ferroelectric orthorhombic HfO₂, Y-F pair (YHf–FO), charge -1, spin 1/2, on the O site with 3 Hf at a mean 2.10 Å, about C1 symmetry, nucleus: Hf with 7 O at 2.04 to 2.27 Å, 5.75 Å from the atom with the most spin by DD-PBE0 on HSE06 geometries (remark: this charge is never the stable one; the electron may be partly the host's own) → net spin on the atom (in its Voronoi cell) 0.004 electrons
4H-SiC (P63mc), As on Si's site next to Si on C's site, 4H polytype, charge 0, spin 1/2, on the hexagonal site of C and the quasi-cubic site of Si, about Cs symmetry, nucleus: Si with 3 Si at 2.16 to 2.18 Å and 1 As at 2.21 Å, part of the defect, 2.21 Å from the atom with the most spin by r2SCAN on HSE06 geometries (remark: this charge is never the stable one) → net spin on the atom (in its Voronoi cell) -0.003 electrons
ordered Hf₀.₅Zr₀.₅O₂ (Pc, no. 7), W-N pair (WHf–NO), polar orthorhombic phase, Hf and Zr in alternate (001) planes, charge -1, spin 1, on the O site with 2 Hf and 2 Zr at a mean 2.19 Å, about C1 symmetry, nucleus: Zr with 6 O at 2.11 to 2.33 Å and 1 N at 2.18 Å, 3.35 Å from the atom with the most spin by DD-PBE0 on HSE06 geometries → net spin on the atom (in its Voronoi cell) 0.014 electrons
gallium phosphide (GaP), Si-O pair (SiGa–OP), charge -1, spin 1/2, about C1 symmetry, nucleus: Ga with 4 P at 2.37 to 2.39 Å, 7.09 Å from the atom with the most spin by HSE06 hybrid DFT (remark: this charge is never the stable one) → net spin on the atom (in its Voronoi cell) 0.039 electrons, net s spin on the atom (in its PAW sphere) 0.014 electrons, net p spin on the atom (in its PAW sphere) 0.014 electrons, net d spin on the atom (in its PAW sphere) 0.003 electrons
zircon-type HfSiO₄, substitutional Co on the Hf site (CoHf), charge -2, spin 3/2, about Cs symmetry, nucleus: Si with 4 O at 1.60 to 1.63 Å, 3.49 Å from the atom with the most spin by r2SCAN on HSE06 geometries → net spin on the atom (in its Voronoi cell) 0.003 electrons
gallium arsenide (GaAs), vacancy-Se pair (VGa–SeAs), charge 0, spin 1, about Cs symmetry, nucleus: Ga with 4 As at 2.44 to 2.47 Å, 2.44 Å from the atom with the most spin, mean of 2 alike by PBEsol on HSE06 geometries (remark: the ground state is unsure) → net spin on the atom (in its Voronoi cell) 0.015 electrons
zinc-blende SiGe (F-43m), vanadium (V, which isn't a vacancy) on Si's site, an ordered alloy, charge -1, spin 1, about Td symmetry, nucleus: Ge with 4 Si at 2.39 to 2.40 Å, 6.06 Å from the atom with the most spin, mean of 12 alike by DD-PBE0 on HSE06 geometries → net spin on the atom (in its Voronoi cell) -0.003 electrons
low quartz (SiO₂), Sn-Hf pair (SnSi–HfSi), charge +1, spin 1/2, about C1 symmetry, nucleus: Sn with 4 O at 1.90 to 2.01 Å, part of the defect, 2.01 Å from the atom with the most spin by r2SCAN on HSE06 geometries → net spin on the atom (in its Voronoi cell) -0.009 electrons
BN (F4̄3m, no. 216), vacancy-Si pair (VB–SiB), charge +1, spin 3/2, about Cs symmetry, nucleus: Si with 4 N at 1.65 to 1.71 Å, part of the defect, 4.03 Å from the atom with the most spin by DD-PBE0 on HSE06 geometries → net spin on the atom (in its Voronoi cell) 0.003 electrons
rutile SnO₂ (P4₂/mnm, no. 136), substitutional Y on the Sn site (YSn), charge +1, spin 1, about C2v symmetry, nucleus: Sn with 6 O at 2.04 to 2.09 Å, 3.66 Å from the atom with the most spin, mean of 4 alike by DD-PBE0 on HSE06 geometries → net spin on the atom (in its Voronoi cell) 0.000 electrons
Ge, substitutional Co atom (CoGe), at the measured lattice, charge -2, spin 3/2, about Td symmetry, nucleus: Ge with 1 Co at 2.35 Å and 3 Ge at 2.45 Å, 2.35 Å from the atom with the most spin, mean of 4 alike by HSE06 hybrid DFT → net spin on the atom (in its Voronoi cell) 0.020 electrons, net s spin on the atom (in its PAW sphere) 0.006 electrons, net p spin on the atom (in its PAW sphere) -0.016 electrons, net d spin on the atom (in its PAW sphere) 0.004 electrons
monoclinic ZrO2 (P21/c), Cl on O's site next to Sr on Zr's site, charge -2, spin 1/2, on the O site with 3 Zr at a mean 2.09 Å, about C1 symmetry, nucleus: Zr with 6 O at 2.03 to 2.30 Å and 1 Cl at 2.49 Å, with the most spin by PBEsol on HSE06 geometries → net spin on the atom (in its Voronoi cell) 0.309 electrons